First-principles data

crystal	symmetry	method	result
Mg$_4$CuAg$_2$	R$\bar{3}$m, no. 166	r²SCAN	shear modulus 27.2 GPa; Young's modulus 70.7 GPa; Poisson ratio 0.30; density 4.71 g/cm³; hydrostatic bulk modulus 58.0 GPa; universal anisotropy index 0.24
Mg$_2$Ti$_3$O$_8$	P6$_3$mc, no. 186	r2SCAN + spin-orbit coupling	valence spin splitting 1 meV; conduction spin splitting 0.00 meV
Cu4CrSe4	I-42m	r²SCAN	site moments (Cr) 2.78 μB; site moments (Se) -0.10 μB
YbPt$_3$Ga$_2$	P6/mmm, no. 191	r²SCAN	electrons per atom (filled shells, Ga 4s) 1.1; band centre from the Fermi level (filled shells, Ga 4s) -7.65 eV; electrons per atom (filled shells, Ga 4p) 2.2; band centre from the Fermi level (filled shells, Ga 4p) -4.21 eV
Sc$_4$Pd$_2$CuZn	R$\bar{3}$m, no. 166	r²SCAN	resistivity times mean free path along worst axis 12.3 ×10⁻¹⁶ Ω m²
ZnIn$_3$Ga$_3$Ge$_2$	P$\bar{6}$2m, no. 189	r²SCAN	width of hyperbolic range 0.00 eV; mean interband ε2 from 800 to 2500 nm 93
Cs$_2$SiTeSe$_2$	C2/m, no. 12	r2SCAN+rVV10	band centre from the valence band top (filled shells, Te 5p) -0.98 eV; electrons per atom (filled shells, Se 4p) 4.8; band centre from the valence band top (filled shells, Se 4p) -2.07 eV
La$_2$(CN$_2$)NBr	Cmmm, no. 65	r²SCAN	electrons per atom (filled shells, La 5d) 1.5; band centre from the valence band top (filled shells, La 5d) -2.92 eV; electrons per atom (filled shells, La 4f) 0.2; band centre from the valence band top (filled shells, La 4f) -1.69 eV; electrons per atom (filled shells, C 2p) 1.9; band centre from the valence band top (filled shells, C 2p) -5.70 eV
HgZr(AsO$_4$)$_2$	C2/m, no. 12	r2SCAN shifted to the HSE06 gap	refractive index at long wavelengths 1.77; electronic permittivity 3.14; refractive index at 589 nm 1.80; birefringence at long wavelengths 0.100; birefringence at 589 nm 0.108; Abbe number 41
K$_2$ZrCl$_4$F$_2$	C2/m, no. 12	r2SCAN+rVV10	electron mass (along b) 1.3 m_e; electron mass (along c) 2.2 m_e
Sr$_4$ZrTi$_3$O$_{12}$	P4/mmm, no. 123	r²SCAN	hydrostatic bulk modulus 180 GPa
Ca3Ni2Si7	Cmmm	r²SCAN	plasma frequency 4.66 eV; rms Fermi velocity 5.73 ×10⁵ m/s; resistivity times mean free path 13.8 ×10⁻¹⁶ Ω m²; lowest plasma frequency 2.75 eV; highest plasma frequency 5.46 eV; resistivity times mean free path along best axis 10.0 ×10⁻¹⁶ Ω m²
HfGa$_3$	Pm$\bar{3}$m, no. 221	r²SCAN	colour CIELAB (L*) 80; colour CIELAB (a*) 6; colour CIELAB (b*) -3; colour CIELAB (C*) 6
Mg$_2$MnNbO$_6$	P1, no. 1	HSE06	calculated band gap 2.89 eV
BaCuPdF6	C2	r2SCAN shifted to the HSE06 gap	onset of direct absorption at 1 per μm 4.42 eV; calculated onset above band gap 0.32 eV; onset of direct absorption at 10 per μm 4.85 eV; direct absorption at 589 nm 0.00 per μm; efficiency of an ideal solar cell 0.5 μm thick by direct absorption 0.0 %
ZnGaAl$_{14}$	Amm2, no. 38	r²SCAN	electrons per atom (filled shells, Zn 3d) 9.9; band centre from the Fermi level (filled shells, Zn 3d) -7.95 eV; electrons per atom (filled shells, Ga 4s) 1.2; band centre from the Fermi level (filled shells, Ga 4s) -5.99 eV; electrons per atom (filled shells, Ga 4p) 2.3; band centre from the Fermi level (filled shells, Ga 4p) -4.39 eV